Computed values

Crystal	Space group	System	Functional	Remark	Result
CoGeTe	Pbca, No. 61	antimony substitutional on tellurium (SbTe)	HSE06 hybrid DFT	-	acceptor ionization energy (0/-) 0.00 eV; acceptor level (0/-) below E$_{c}$ 0.79 eV
Zn$_{7}$CdSe$_{8}$	F$\bar{4}$3m, No. 216	selenium-on-cadmium antisite (SeCd)	HSE06 hybrid DFT	further charges may be stable	double donor level (2+/+) above E$_{v}$ 0.32 eV; double donor level (2+/+) below E$_{c}$ 1.90 eV; donor level (+/0) above E$_{v}$ 0.71 eV; donor ionization energy (+/0) 1.51 eV; transition level (0/2-) above E$_{v}$ 1.93 eV; transition level (0/2-) below E$_{c}$ 0.29 eV
delafossite CuAlO2	R-3m	Al on Cu's site	r2SCAN with HSE06 band edges	-	double donor level (2+/+) above E$_{v}$ 1.06 eV; double donor level (2+/+) below E$_{c}$ 2.42 eV; donor level (+/0) above E$_{v}$ 1.82 eV; donor ionization energy (+/0) 1.66 eV; acceptor ionization energy (0/-) 3.06 eV; acceptor level (0/-) below E$_{c}$ 0.42 eV
SrGa2O4	P21/c	interstitial H	HSE06 hybrid DFT	-	transition level (+/-) above E$_{v}$ 3.97 eV; transition level (+/-) below E$_{c}$ 0.60 eV